First-principles data

crystal	space group	theory	remark	result
barium neodymium tantalum oxide (Ba$_{2}$NdTaO$_{6}$)	C2/m	r2SCAN meta-GGA	4f moments left out	magnetic moment 0.00 Bohr magnetons per atom
güggenite (MgCu$_{2}$O$_{3}$)	-	r2SCAN meta-GGA	-	transport spin polarization for the optimal current direction 0.0 %; max. AM spin splitting 0.00 eV; average AM spin splitting 0.000 eV; altermagnetic (AM) stabilisation energy ΔE = min(E$_{non}$-AM) − min(E$_{AM}$) -115.9 meV per magnetic atom
monoclinic UGaGdO6	P21, No. 4	r2SCAN meta-GGA	-	density ρ 7.63 g cm⁻³; E$_{hull}$ (compound itself excluded from the hull) 91 meV atom⁻¹; crystal binding energy relative to isolated atoms 6.30 eV/atom
lithium magnesium nitride (Li$_{11}$Mg$_{2}$N$_{5}$)	R3m	r2SCAN meta-GGA	-	calculated band gap 2.17 eV